Simulation summary

- Ga6P3As2Sb (space group Pm), neutral Ga vacancy (site 1 of 6), 24-atom cell, from the pure elements: LDA (remark: doubtful: it includes the strain energy of another functional's geometry) defect formation energy 3.66 eV
- Hf2TaSe3Te3 (space group P3m1), neutral Se vacancy (site 2 of 3), 36-atom cell, from the pure elements: rVV10 defect formation energy 3.86 eV
- Cd₅Zn₃SSe₇ (space group R3m, No. 160), neutral Zn monovacancy (site 3 of 3), pure-element reservoirs, 48-atom supercell: SevenNet-0 (machine-learned potential) defect formation energy 2.76 eV
- rubidium(I) oxide (Rb₂O) (space group R-3m, No. 166), neutral H interstitial, 24-atom supercell, Rb-rich conditions: r2SCAN (remark: doubtful: it includes the strain energy of another functional's geometry) defect formation energy -1.18 eV